Relaxed structures from a DFT study of the gas-phase ligand exchange Ta(CH3)3Cl2 + SiH3N(CH3)2 → Ta(N(CH3)2)(CH3)3Cl + SiH3Cl

They can include metastable forms and fragments. Learned potentials proposed many of the starting structures.

A free molecule (5 C, 1 Cl, 15 H, 1 N and 1 Ta atoms, singlet), relaxed in ωB97X-D3(BJ):
23
pbc="F F F"
Ta -0.157 -0.193 -0.637
C -1.735 0.885 0.437
H -2.657 1.019 -0.153
H -1.379 1.887 0.738
H -2.003 0.346 1.363
C -0.277 1.464 -2.012
H -1.099 1.249 -2.718
H -0.499 2.419 -1.512
H 0.649 1.561 -2.602
C -1.609 -1.787 -0.695
H -1.121 -2.763 -0.844
H -2.262 -1.606 -1.568
H -2.244 -1.823 0.203
C 1.224 -1.197 1.784
H 1.064 -0.788 2.798
H 2.204 -1.706 1.757
H 0.446 -1.957 1.601
N 1.15 -0.153 0.78
C 2.13 0.91 0.895
H 1.993 1.643 0.082
H 3.158 0.512 0.82
H 2.026 1.447 1.855
Cl 0.996 -1.37 -2.373

The reactants' complex (5 C, 2 Cl, 18 H, 1 N, 1 Si and 1 Ta atoms, singlet), relaxed in ωB97X-D3(BJ):
28
pbc="F F F"
Ta 1.225 0.215 0.437
C 3.238 0.766 0.953
H 3.271 1.831 1.24
H 3.894 0.646 0.073
H 3.642 0.163 1.78
C -0.02 1.337 1.805
H -0.312 2.316 1.397
H -0.869 0.867 2.316
H 0.761 1.519 2.572
C 1.444 -1.448 -0.93
H 1.494 -1.123 -1.98
H 2.471 -1.735 -0.623
H 0.818 -2.344 -0.837
Cl 1.284 1.871 -1.213
Cl 1.106 -1.46 2.08
C -1.199 -0.463 -1.988
H -0.602 0.271 -2.549
H -0.758 -1.455 -2.131
H -2.223 -0.475 -2.403
N -1.223 -0.099 -0.555
C -2.038 1.129 -0.422
H -3.006 1.011 -0.941
H -2.236 1.354 0.631
H -1.502 1.981 -0.869
Si -1.987 -1.408 0.369
H -1.225 -2.658 0.179
H -3.361 -1.59 -0.181
H -2.085 -1.02 1.79
